Simulation summary

Crystal  Case  Method  Result
subsurface interstitial H under the Al/Rh-terminated RhAl(110) surface  the most weakly bound atom of an adsorbed layer of 10.6 H atoms/nm² (8 per cell), with the others left on the surface, most stable site 2.15 to 4.3 Å deep  rev-vdW-DF2  vibrational wavenumber of H in the frozen host (lowest of its three modes) 580 cm-1; H vibrational frequency (second highest of three modes, frozen lattice) 615 cm-1; highest of the three vibrational frequencies of H (host atoms fixed) 1954 cm-1
the transition state for diffusion of H into the Rh(100) surface  1.7 H atoms/nm², between its most stable site on the surface and that up to 2.15 Å deep  rev-vdW-DF2  frequency ν of the softer of the two H vibrations perpendicular to the diffusion path, host held fixed 1222 cm-1; vibrational wavenumber of H in the frozen host (upper of two modes normal to the path) 1631 cm-1
H adsorbed on Al/Ir-terminated IrAl(110)  H at 2.0 at./nm², strongest binding site  rev-vdW-DF2  vibrational wavenumber of H in the frozen host (lowest of its three modes) 230 cm-1; H vibrational frequency (second highest of three modes, frozen lattice) 514 cm-1; highest of the three vibrational frequencies of H (host atoms fixed) 2052 cm-1
transition state for diffusion of H into the ferromagnetic Ni(111) surface  H coverage 2.1 atoms/nm², between the most stable surface site and the most stable subsurface site up to 2.15 Å deep  rev-vdW-DF2  frequency ν of the softer of the two H vibrations perpendicular to the diffusion path, host held fixed 1568 cm-1; vibrational wavenumber of H in the frozen host (upper of two modes normal to the path) 1577 cm-1